DFT results

At the HSE12 level, the (100) surface of SrSeO3 (space group P21/m) (16.9 Å film) shows an ionisation energy of 6.21 eV.
According to r²SCAN, Ni5Pt3Pd6Al2 (space group C2, No. 5) has a spin polarization P close to the Fermi level of -48.72 % and a maximum atom-resolved spin moment of 0.895 Bohr magnetons.
At the r²SCAN level, the neutral Hg_i defect in Hg3Zn5S4Te4 (space group Pm, No. 6) (32-atom cell) shows a calculated E_gap (HOMO-LUMO) of 0.000 eV.
At the GGA-PBEsol level, Cd3ZnSTe3 (space group Amm2, No. 38) shows a bulk elastic modulus of 45 GPa.
According to GGA-PBEsol, the (100) surface of Ba2CrO3F (space group P4/nmm) (5.9 Å film) has a net spin moment of 0.43 μB/atom.
At the MACE-MPA-0 (machine-learned potential) level, Ta4NbW3Ir2 (space group Amm2, No. 38) (remark: doubtful: the cell and its end members may not have kept one structure) shows an excess enthalpy over a mechanical mixture of I4/mmm Ta2W2Ir and I4/mmm Ta2Nb2Ir of -13.20 meV atom⁻¹.
According to GGA-PBEsol, the (010) facet of CuHgO2 (space group C2/m, No. 12) (7.5 Å film) has a workfunction of 5.08 eV.
According to PET-OMat-S (machine-learned potential), the Se_P defect (site 4 of 5) in ordered NbAs0.125P0.875 (space group Amm2, No. 38) (1 in 14) has a ΔE_sub of 0.55 eV.
At the r²SCAN+SOC level, a neutral Hf-on-Sb antisite in HfZrSbAs (space group P-3m1) (32-atom cell) shows a density of states within about 0.4 eV of the Fermi energy of 0.478 states/eV per atom.
At the GGA-PBEsol level, AgBiF4 (space group I41md, No. 109) (remark: without LO-TO splitting) shows a highest Γ-point phonon frequency of 458 cm^-1.
At the HSE level, ordered Sn0.25Si0.75 (space group Pmmn, No. 59) shows a calculated width of the largest electronic gap close to EF of 0.819 eV and a calculated E_gap (HOMO-LUMO) of 0.819 eV.
At the r²SCAN level, the Bi_Ge defect in YAlGeO5 (space group Pbam, No. 55) (1 in 4) shows a lattice parameter a of 7.316 angstrom, a lattice parameter b of 8.466 angstrom, a lattice constant c of 5.721 angstrom, an average nearest-neighbor distance at the 5-coordinate dopant site of 2.116 angstrom and a per-atom volume change ΔV/V0 of 4.624 %.
At the HSE level, the Ta_W defect in TiW2NbSe8 (space group P-6m2, No. 187) (1 in 8) (remark: doubtful: it includes the strain energy of another functional's geometry) shows a ΔE_sub of -0.97 eV.
At the rigid-ion Morse (force field) level, MgCrAlO4 spinel (space group Imma, No. 74) shows a Debye temperature derived from elastic moduli of 611.0 K.
According to r²SCAN, Cs5AgO2Te (space group P4/mmm) has a lattice parameter a of 5.970 angstrom and a lattice constant c of 9.906 angstrom.
At the r²SCAN level, Pt12SnPb3 (space group Im-3m, No. 229) shows an E_form of -0.18 eV atom⁻¹.
At the r²SCAN level, a (010) film of Ti4In (about 8 Å thick ({001} on the underlying tetragonal axes), with Sn for the outermost In) shows a net spin moment of 0.51 μB/atom.
According to optB88-vdW, the Au_Cu defect in TiCuAl (space group I4mm, No. 107) (1 in 9) has a density of states within about 0.4 eV of the Fermi energy of 0.694 states/eV per atom.
At the HSE level, the C_N defect (6-fold site) in Mg3BN3 (space group P4/mmm, No. 123) (1 in 24) shows a calculated width of the largest electronic gap close to EF of 0.646 eV, a calculated E_gap (HOMO-LUMO) of 0.000 eV, a total spin moment per cell of 1 Bohr magnetons and a maximum atom-resolved spin moment of 0.291 Bohr magnetons.
According to r²SCAN, the As_Ge defect in PdNiGe (space group P4/nmm, No. 129) (1 in 8) has a ΔE_sub of 0.40 eV.
According to LDA, Ti4Cu2O (space group Fd-3m, No. 227) has a density of states within about 0.4 eV of the Fermi energy of 0.974 states/eV per atom, a spin polarization P close to the Fermi level of -0.79 % and a maximum atom-resolved spin moment of 0.052 Bohr magnetons.
According to rVV10, TaPtSe3Te (space group Cm) has a density of states within about 0.4 eV of the Fermi energy of 0.502 states/eV per atom, a G_VRH of 18.64 GPa, a Young's modulus (Voigt–Reuss–Hill average) of 48.28 GPa and a polycrystalline Poisson's ratio ν (Hill average) of 0.295.
At the GGA-PBEsol level, the neutral v_Hf defect in ordered Hf0.5Zr0.5O2 (space group I41md, No. 109) (48-atom cell) shows a total spin moment per cell of 4 Bohr magnetons and a maximum atom-resolved spin moment of 0.633 Bohr magnetons.
At the HSE12s level, the (11-20) facet of Ca2Ni3CuSi2 (space group P3m1, No. 156) (7.9 Å film) (remark: doubtful) shows a density of states within about 0.2 eV of the Fermi energy of 0.491 states/eV per atom.
At the MACE-MPA-0 (machine-learned potential) level, Hf3Nb3Sn2 (space group R-3, No. 148) shows an E_form of -0.24 eV atom⁻¹.
According to HSE, the Ga_In defect (site 1 of 2) in ordered In0.75Al0.25P (space group I-42m, No. 121) (1 in 12) (remark: doubtful: it includes the strain energy of another functional's geometry) has a ΔE_sub of -0.27 eV.
According to r²SCAN, Li2BaCd2Ge2 (space group R-3m, No. 166) has a density of states within about 0.4 eV of the Fermi energy of 0.209 states/eV per atom.
At the r²SCAN level, RbCuO2 (space group C2/c) shows a lattice parameter a of 6.708 angstrom, a lattice parameter b of 9.250 angstrom, a lattice constant c of 5.302 angstrom, a density ρ of 3.810 g/cm3, a mean nearest-neighbor separation of 2.080 angstrom and an angle between the a and c axes of the conventional cell of 106.4 °.
At the r²SCAN+D3(BJ) level, Hf2WTiC4 (space group R3m) shows a density of states within about 0.4 eV of the Fermi energy of 0.230 states/eV per atom.
According to r²SCAN+rVV10, Pb4Cd2O4BrCl3 (space group P1, No. 1) has a mean atomic volume of 21.8 Å^3/atom.
According to LDA, the neutral Si_Mo defect (site 1 of 3) in MoSiC2 (space group P1, No. 1) (24-atom cell) has a density of states within about 0.4 eV of the Fermi energy of 0.346 states/eV per atom.
At the HSE level, the (001) facet of CaPdAs2 (space group Cmcm, No. 63) (4.6 Å film) shows a workfunction of 4.31 eV.